Within DFT (r2SCAN), barium platinum oxide (Ba2PtO4) (I4/mmm, no. 139) is found to have a Pt spin moment magnitude (with SOC) of 0.00 μ_B and a spin contribution to the total magnetic moment with SOC of 0.00 μB per formula unit.